Simulation summary

## (101)-oriented α-cristobalite SiO2 with 4.9 × 10¹⁴ surface NH2 groups/cm², C atom (in C9H24HfN3; bonded to 3 H and N; one of 3 alike) of the adsorbed product of the step N-H* + Hf(NEtMe)4 → N-Hf(NEtMe)3* + HNEtMe, 0.61 nm⁻² coverage
PBEsol ΔSCF on r2SCAN+rVV10 geometries results
remark: not checked against measurements; one of several forms of this termination; the surface is metastable, as it has a lower form; the product may have lower forms
core-level C 1s binding-energy shift (relative to C bonded to 3 H and N in gaseous Hf(NEtMe)4, a mean over 4 such atoms): -1.02 eV